DFT results

formula; symmetry; theory; energy of mixing from Ge and C in the Fd-3m structure [meV/atom]
Ge3C; P-4m2; PET-OMat-S (machine-learned potential); 508.5